DFT (PBEsol) gives LuYO3 [R-3c] (fixed LaLuO3 cell) an avg. NN distance at the Y site (3 neighbors) of 2.186 Å.